Calculated properties

F_O in low-density a-InGaZnO4 (5.24 g/cm³), O site, d(O–Zn) = 2.02, 2.04 Å and d(O–In) = 2.22, 2.23 Å in the pristine structure by HSE06 (remark: a learned potential made the glass; not checked against measurements; one site in one model) → incorporation energy of ½F2 into the O vacancy (initial charge 0, final charge +1, Fermi energy at the CBM, negative if exothermic) -4.78 eV, incorporation energy of ½F2 into the O vacancy (initial charge +2, final charge +1, Fermi energy at the CBM, negative if exothermic) -4.97 eV